First-principles data

formula  case  method  remark  net s spin on the atom (in its PAW sphere) [electrons]  net p spin on the atom (in its PAW sphere) [electrons]  net d spin on the atom (in its PAW sphere) [electrons]
low-density a-InGaZnO4 (ρ = 4.75 g/cm³)  Ga atom (neighbours O at 1.81, 1.82 and 1.91 Å; nearest metal In at 3.10 Å; 1.69 Å from the defect) with the most spin in its sphere at an O vacancy (charge +1; the missing O was bonded to 2 In and 1 Ga; nearest metals Ga at 1.7 Å, In at 2.0 Å, In at 2.3 Å, Ga at 3.3 Å and Zn at 3.8 Å)  LAK on r2SCAN geometries  a learned potential made the glass; this form is never the stable one in HSE06  0.047  0.055  0.010